Calculated properties

DD-PBE0 on HSE06 geometries predicts that Be on B's site next to a vacancy of N in h-BN in P63/mmc (at the measured lattice, charge -1, spin 1/2, about C2v symmetry) has a net spin on all the B atoms of 0.79 electrons, a net spin on all the Be atoms of 0.09 electrons and a net spin on all the N atoms of 0.12 electrons.